Simulation summary

We ran SevenNet-0 (machine-learned potential) on SnGeSi₂O₈ [P2/m] (under uniaxial strain of +2% in the [010] direction) and found that its volume is 9.6 Å³/atom.

We ran GGA-PBEsol on a nanosheet of SnSSe and found that its mean in-plane Young's modulus of the sheet is 64.82 N/m.